Formula  Space group  System  Theory  D_calc [g cm⁻³]  Volume change relative to the perfect crystal with the same number of lattice sites (uncertainty at least 0.5 percentage points) [%]
TiN  Fm-3m  randomly placed W atoms on Ti sites, 12.0 per 100 lattice sites, or 24% of the Ti sites  PBEsol  8.27  1.7